DFT results

[r²SCAN + spin-orbit coupling] MgBe2As2 (P-3m1), electrons (remark: The undoped crystal's own electrons and holes change the coefficient by 10 μV/K or more up to 10¹⁸ per cm³ at 900 K, and the second set's often at heavier doping and lower temperature too. Those values hang on the gap, and on giving electrons and holes the same relaxation time. r2SCAN usually makes a gap too narrow. HSE06 gives these bands a gap of 0.84 eV): S (300 K, doping 1e+18 cm⁻³) = -405 μV/K, S (300 K, doping 1e+19 cm⁻³) = -214 μV/K, S (300 K, doping 1e+20 cm⁻³) = -69 μV/K